Q: What does HSE06 give for the (11-20) face of trigonal W-Al compound W2Al [P-3m1] (13.3 Å film)?
A: The calculated electronic band gap is 0.00 eV.

Q: What does r²SCAN give for the (11-20) surface of Ti3InS6 [R-3] (11.6 Å film)?
A: The average nearest-neighbour interatomic distance is 2.405 angstrom, the extent of the slab's atomic coordinates along the surface normal is 11.32 angstrom and the shortest interatomic contact is 2.279 angstrom.

Q: What does MS0 give for Bi-site Ag (AgBi) (site 2 of 2) in rhombohedral barium bismuthate (1 in 6)?
A: The calculated largest spacing between adjacent energy levels near the Fermi level is 0.603 eV and the calculated energy of the lowest unoccupied state relative to the highest occupied state is 0.000 eV.

Q: What does LDA give for the (110) surface of ZrIrNiAl [F-43m] (6.6 Å film) (remark: doubtful: it includes the strain energy of another functional's geometry)?
A: The surface energy γ is 2.08 J/m2.

Task: estimate the GGA-PBEsol result for Cu-site Al (AlCu) in orthorhombic barium copper oxide (Ba2CuO3) [Immm] (1 in 5) (remark: doubtful: the average over energy may be far from the value at the Fermi level itself, and can even change the other way).
Answer: average DOS within approximately ±0.4 eV of the Fermi level 0.115 states/eV per atom

Task: estimate the vdW-DF-C09 result for the (110) face of orthorhombic lanthanum copper oxide (LaCuO3) [Pbcm] (7.6 Å film).
Answer: ionization potential 4.27 eV

Task: estimate the HSE06 result for monoclinic ordered Hg0.25Mg0.625Cd0.125Te [Pm] (remark: doubtful: it includes the strain energy of another functional's geometry).
Answer: formation energy per atom -0.79 eV/atom

Q: What does MS0 give for Sc-site Mo (MoSc) (13-fold site) in orthorhombic scandium zinc nitride (Sc3ZnN) [Imma] (16.7% Mo)?
A: The calculated energy of the lowest unoccupied state relative to the highest occupied state is 0.000 eV.

Q: What does SG4 give for the (001) face of monoclinic zirconium nickel germanide (Zr2NiGe2) [C2/m] (8.5 Å film) (remark: doubtful: it includes the strain energy of another functional's geometry)?
A: The surface energy γ is 2.01 J/m2.

Task: estimate the r²SCAN result for IrPtPd2Ge4 [Pm].
Answer: cell volume per atom 16.0 Å³ per atom

Task: estimate the GGA-PBEsol result for Sc-site Pb (PbSc) in rhombohedral Sc6TeO12 [R-3] (1 in 12) (remark: doubtful: the cell isn't fully relaxed).
Answer: ΔE_sub 7.89 eV

Task: estimate the GGA-PBEsol result for the (11-20) face of NiAs-type magnesium telluride [P63/mmc] (6.3 Å film).
Answer: ionization potential 5.39 eV

Q: What does GGA-PBEsol give for Cu substituting for Mg in MgHg3S4 [P-43m] (1 in 4)?
A: The calculated energy of the lowest unoccupied state relative to the highest occupied state is 0.000 eV.

Q: What does SG4 give for the (010) face of monoclinic Ca2SiO4 (dicalcium silicate) [C2/c] (11.0 Å film) (remark: doubtful: it includes the strain energy of another functional's geometry)?
A: The surface energy γ is 0.59 J/m2.

Q: What does MS1 give for the (11-20) face of rhombohedral thallium tantalum fluoride (TlTaF6) [R-3m] (11.6 Å film)?
A: The electron affinity (EA) is 3.70 eV.

Task: estimate the r²SCAN result for orthorhombic Mo-Co-Rh compound Mo2CoRh5 [Amm2].
Answer: calculated electronic band gap 0.00 eV